Calculated properties

1. InCuSi2O6 [#146]: SCAN+rVV10 theoretical band gap 0.6 eV
2. Zn2CaCs2S4 [#12]: HSE06 lattice constant a 15.60 Å, lattice constant b 4.062 Å, lattice constant c 8.095 Å, density 3.855 g/cm³, mean distance to the nearest neighbour 2.651 Å, β of the conventional cell 108.5 °
3. Sn2ZrSe6 [#162]: HSE06+D3(BJ) theoretical band gap 0.7 eV
4. PtFeMnTi [#216], ε_biax = +1.5% in the (001) plane: rVV10 orbital moment of the most magnetic element 0.036 μB, energy relative to the unstrained cell 2.791 meV/atom, mean in-plane stress, positive in tension 2.306 GPa
5. C14H8CuP6O2 [#2], at 3 GPa: r2SCAN+D3(BJ) density of states within about 0.4 eV of the Fermi level 0.090 states/eV per atom
6. ordered Al0.8In0.2P0.4Sb0.6 [#44], uniaxially strained by +0.75% along [001]: r²SCAN volume 27 Å³ per atom
7. Zr3SnN [Cmcm]: GGA-PBEsol volume 18 Å³ per atom
8. ZrAu3NaTe4 [#215]: SevenNet-l3i5 (machine-learned potential) volume 33 Å³ per atom
9. B20 RuGe, uniaxially strained by -0.75% along [001]: r²SCAN density 10.09 g/cm³, mean distance to the nearest neighbour 2.450 Å, shortest distance from Ru to its first shell of neighbours 2.450 Å, longest distance from Ru to its first shell of neighbours 2.976 Å, mean transverse strain 0.284 %
10. Ni2Pt2CoMn [#10]: r²SCAN formation energy -0.2 eV per atom
11. ScHOSe [P21/m]: SevenNet-0 (machine-learned potential) lowest optical phonon at the zone centre (negative if imaginary) 90.97 cm⁻¹
12. Bi3Zn4K [#123]: PET-OMat-S (machine-learned potential) lowest optical phonon at the zone centre (negative if imaginary) -40.76 cm⁻¹
13. Hf3TiS2Se6 [C2/m]: HSE06+D3(BJ) theoretical smallest direct gap 0.815 eV
14. NiPdFe [#63]: r²SCAN (remark: doubtful: it includes the strain energy of another functional's geometry) formation energy -0.1 eV per atom
15. Y3SiN [#221]: PET-OMat-S (machine-learned potential) (remark: without LO-TO splitting) highest zone-center phonon frequency 456 cm⁻¹
16. Fe3CoNi8 [Cmmm], +1% biaxial strain in the (001) plane: r2SCAN+rVV10 theoretical band gap 0.0 eV
17. InSr2 [#189]: GGA-PBEsol (remark: doubtful) density of states within about 0.2 eV of the Fermi level 0.920 states/eV per atom
18. Cd2SnZn2Te5 [Cm]: r²SCAN (remark: doubtful: this method may have relaxed the cell to another structure than the given one) volume 34 Å³ per atom
19. ordered GeSSe0.5Te0.5 [#6], ε_biax = +1% in the (100) plane: rev-vdW-DF2 density of states within about 0.2 eV of the Fermi level 0.321 states/eV per atom, energy relative to the unstrained cell 1.722 meV/atom, mean in-plane stress, positive in tension 1.290 GPa
20. Cr3K2CsTe6 [#12], ferromagnetic (001) planes stacked antiferromagnetically: GGA-PBEsol volume 29 Å³ per atom
21. Mg3GeO [#221]: GGA-PBEsol volume 15 Å³ per atom
22. Rh5Nb [#65], -2.4% equibiaxial strain in (010), other strain components zero: GGA-PBEsol theoretical band gap 0.0 eV
23. Ni3MnSc2 [#65]: optB88-vdW net magnetic moment 0.6 μB per atom
24. Zn2Mg4S3Te3 [#156]: HSE06 volume 26 Å³ per atom
25. Bi4In2CuAu [#156], ε_biax = -1% in the (0001) plane: r²SCAN density of states within about 0.2 eV of the Fermi level 0.450 states/eV per atom, energy relative to the unstrained cell 1.167 meV/atom, mean in-plane stress, positive in tension -0.650 GPa
26. CuNiCo [#156], at 4 GPa: rSCAN volume 11 Å³ per atom
27. Ti3Sr2BaO9 [#123]: rigid-ion Morse (force field) volume 12 Å³ per atom
28. AlFe2Ti [#123]: MACE-MPA-0 (machine-learned potential) formation energy -0.4 eV per atom
29. Cd2Rh3Ba [#191]: r²SCAN density 9.057 g/cm³, mean distance to the nearest neighbour 2.819 Å, lattice constant a 5.736 Å, lattice constant c 4.317 Å, mean distance from the Cd site to its 6 nearest neighbours 2.721 Å
30. SnAg2Mg [#123]: HSE06 volume 20 Å³ per atom
31. Fe4Co [C2/m]: mBEEF density of states within about 0.2 eV of the Fermi level 0.435 states/eV per atom, spin polarisation near the Fermi level -35.22 %, largest spin moment on one atom 2.607 μB
32. Zn4CoNb5 [#123]: GGA-PBEsol lowest optical phonon at the zone centre (negative if imaginary) 63.92 cm⁻¹